HSE06 ΔSCF on r2SCAN geometries run on baddeleyite (ZrO2), complex formed by a Ca dopant on a Zr site and an O vacancy, charge -2, on the O site with 3 Zr at 2.05 to 2.16 Å, atom: Ca with 6 O at 2.20 to 2.41 Å, part of the defect (remark: such values missed their lab check, which had only other elements) finished: core-level Ca 2p binding-energy shift (relative to Ca on Zr's site at charge -2) = -0.27 eV
r2SCAN ΔSCF run on cubic Y2O3 in Ia-3, No. 206, complex formed by a Ca dopant on an Y site and H at an interstitial site, charge 0, on the Y site with 6 O at 2.28 Å, atom: Ca with 6 O at 2.28 to 2.45 Å, part of the defect (remark: such values missed their lab check, which had only other elements) finished: core-level Ca 2p binding-energy shift (relative to Ca on Y's site at charge -1) = 0.36 eV, initial-state part of the Ca 2p shift (relative to Ca on Y's site at charge -1) = 0.37 eV, final-state (screening) part of the Ca 2p shift (relative to Ca on Y's site at charge -1) = -0.01 eV
r2SCAN ΔSCF run on wurtzite GaN in P63mc, Ca on Ga's site next to Si on Ga's site, charge 0, atom: Ca with 4 N at 2.21 to 2.26 Å, part of the defect (remark: such values missed their lab check, which had only other elements) finished: core-level Ca 2p binding-energy shift (relative to Ca on Ga's site at charge -1) = 0.55 eV, initial-state part of the Ca 2p shift (relative to Ca on Ga's site at charge -1) = 0.54 eV, final-state (screening) part of the Ca 2p shift (relative to Ca on Ga's site at charge -1) = 0.01 eV
PBEsol ΔSCF on r2SCAN geometries run on monoclinic HfO2 in P2_1/c, No. 14, complex formed by a Ca dopant on a Hf site and an O vacancy, charge 0, on the O site with 3 Hf at 2.04 to 2.14 Å, atom: Ca with 6 O at 2.19 to 2.34 Å, part of the defect (remark: such values missed their lab check, which had only other elements) finished: core-level Ca 2p binding-energy shift (relative to Ca on Hf's site at charge -2) = 0.94 eV